Within r2SCAN, orthorhombic Nb3AsP2(010) (Fdd2, orthorhombic) (3.6 Å thick film) is found to have a workfunction of 4.26 eV.

A (100) film of LaBi3 (about 9 Å thick ({110} on the underlying tetragonal axes)) was studied in PBEsol, where its workfunction equals 3.65 eV.